[r2SCAN-D4/SMD//B3LYP-D4 with 12 explicit outer waters] substitution step from [NbOF2(OH)2(H2O)]⁻ to [NbOF3(OH)(H2O)]⁻ in water (HF consumed, H2O released) (remark: not checked against measurements, and ωB97M-V/SMD's mean absolute error on binding constants is 1.8 log units): log10 of the equilibrium constant at 25 °C = 2.7
[PBE0-D3(BJ)/SMD//B3LYP-D4 with 12 explicit outer waters] reaction of [As(OH)3] with H4SiO4 in water to give [As(H3SiO4)(OH)2] and H2O, ligand, in any protonation state: silicate (remark: not checked against measurements, and ωB97M-V/SMD's mean absolute error on binding constants is 1.8 log units; a structure keeps a stray imaginary mode): log10 of the equilibrium constant at 25 °C = 0.5
[DLPNO-CCSD(T)/CBS//B3LYP-D4 plus ωB97M-V/SMD solvation with no outer waters] reaction of [WO2(HPO4)(OH)2(H2O)]²⁻ with H3PO4 in water to give [WO2(HPO4)(H2PO4)(OH)(H2O)]²⁻ and H2O, ligand, in any protonation state: phosphate (remark: not checked against measurements, and ωB97M-V/SMD's mean absolute error on binding constants is 8.1 log units): log10 of the equilibrium constant at 25 °C = 10.0
[PBE0-D3(BJ)/SMD//B3LYP-D4 with no outer waters] ligand substitution in aqueous medium ([Ti(OH)4(H2O)2] + C2H8O7P2 ⇄ [TiO(C2H6O7P2)(H2O)3] + 2 H2O), ligand, in any protonation state: 1-hydroxyethane-1,1-diphosphonate (remark: not checked against measurements, and ωB97M-V/SMD's mean absolute error on binding constants is 8.1 log units): log10 of the equilibrium constant at 25 °C = 17.8
[ωB97M-V/SMD//B3LYP-D4 with 12 explicit outer waters] the aqueous equilibrium [Sn(OH)4(H2O)2] + NH3 ⇌ [Sn(NH3)(OH)4(H2O)] + H2O (remark: not checked against measurements, and ωB97M-V/SMD's mean absolute error on binding constants is 1.8 log units): log10 of the equilibrium constant at 25 °C = 5.8, standard Gibbs energy of reaction at 25 °C = -33.4 kJ/mol
[r2SCAN-D4/SMD//B3LYP-D4 with 12 explicit outer waters] reaction of [TaO(OH)3(H2O)2] with HNO2 in water to give [Ta(NO2)(OH)4(H2O)] and H2O, ligand, in any protonation state: nitrite (remark: not checked against measurements, and ωB97M-V/SMD's mean absolute error on binding constants is 1.8 log units): log10 of the equilibrium constant at 25 °C = 3.2
[DLPNO-CCSD(T)/CBS//B3LYP-D4 plus ωB97M-V/SMD solvation with no outer waters and a literature proton hydration energy] the aqueous equilibrium [PtCl3(OH)(H2O)2] + Cl⁻ + H⁺ ⇌ [PtCl4(H2O)2] + H2O (remark: not checked against measurements, and ωB97M-V/SMD's mean absolute error on binding constants is 8.1 log units): log10 of the equilibrium constant at 25 °C = 13.2
[r2SCAN-D4/SMD//B3LYP-D4 with 12 explicit outer waters] uptake of H⁺ and Cl⁻ ions by the [TaOCl(OH)3(H2O)]⁻ anion in aqueous medium to form [TaCl2(OH)4]⁻ plus H2O (remark: not checked against measurements, and ωB97M-V/SMD's mean absolute error on binding constants is 1.8 log units): log10 of the equilibrium constant at 25 °C = -3.4
[ωB97M-V/SMD//B3LYP-D4 with 12 explicit outer waters] the aqueous equilibrium [Sn(OH)6]²⁻ + H3PO4 ⇌ [Sn(HPO4)(OH)4(H2O)]²⁻ + H2O, ligand, in any protonation state: phosphate (remark: not checked against measurements, and ωB97M-V/SMD's mean absolute error on binding constants is 1.8 log units): log10 of the equilibrium constant at 25 °C = 10.6, standard Gibbs energy of reaction at 25 °C = -60.5 kJ/mol
[DLPNO-CCSD(T)/CBS//B3LYP-D4 plus ωB97M-V/SMD solvation with no outer waters] substitution step from [GeF(OH)4]⁻ to [GeF2(OH)3]⁻ in water (HF consumed, H2O released) (remark: not checked against measurements, and ωB97M-V/SMD's mean absolute error on binding constants is 8.1 log units): log10 of the equilibrium constant at 25 °C = 9.3
[PBE0-D3(BJ)/SMD//B3LYP-D4 with 12 explicit outer waters] ligand substitution in water ([VO2(H2O)4]⁺ + H2O2 ⇄ [VO(O2)(H2O)4]⁺ + H2O), ligand, in any protonation state: peroxide (remark: not checked against measurements, and ωB97M-V/SMD's mean absolute error on binding constants is 1.8 log units): log10 of the equilibrium constant at 25 °C = 6.6
[ωB97M-V/SMD//B3LYP-D4 with no outer waters and a literature proton hydration energy] complexation equilibrium [CrO2(OH)2] + H⁺ + Cl⁻ ⇌ [CrO2Cl(OH)] + H2O in aqueous medium (remark: not checked against measurements, and ωB97M-V/SMD's mean absolute error on binding constants is 8.1 log units): log10 of the equilibrium constant at 25 °C = 1.7, standard Gibbs energy of reaction at 25 °C = -9.9 kJ/mol
[r2SCAN-D4/SMD//B3LYP-D4 with no outer waters] ligand substitution in aqueous medium ([Ti(OH)4(H2O)2] + C3H7NO2 ⇄ [Ti(C3H6NO2)(OH)3(H2O)] + 2 H2O), ligand, in any protonation state: L-alaninate (remark: not checked against measurements, and ωB97M-V/SMD's mean absolute error on binding constants is 8.1 log units): log10 of the equilibrium constant at 25 °C = 7.4
[ωB97M-V/SMD//B3LYP-D4 with 12 explicit outer waters] the aqueous equilibrium [Zr(OH)2(H2O)6]²⁺ + H2O2 ⇌ [Zr(O2)(H2O)6]²⁺ + 2 H2O, ligand, in any protonation state: peroxide (remark: not checked against measurements, and ωB97M-V/SMD's mean absolute error on binding constants is 1.8 log units): log10 of the equilibrium constant at 25 °C = 4.3, standard Gibbs energy of reaction at 25 °C = -24.4 kJ/mol
[ωB97M-V/C-PCM//B3LYP-D4 with no outer waters] ligand substitution in aqueous medium ([Ti(OH)4(H2O)2] + C2H4O2 ⇄ [Ti(C2H3O2)(OH)3(H2O)] + 2 H2O), ligand, in any protonation state: acetate (remark: not checked against measurements, and ωB97M-V/SMD's mean absolute error on binding constants is 8.1 log units): log10 of the equilibrium constant at 25 °C = 6.3
[r2SCAN-D4/SMD//B3LYP-D4 with 12 explicit outer waters] substitution step from [WO3(OH)]⁻ to [WO3(H3SiO4)]⁻ in water (H4SiO4 consumed, H2O released), ligand, in any protonation state: silicate (remark: not checked against measurements, and ωB97M-V/SMD's mean absolute error on binding constants is 1.8 log units): log10 of the equilibrium constant at 25 °C = 1.5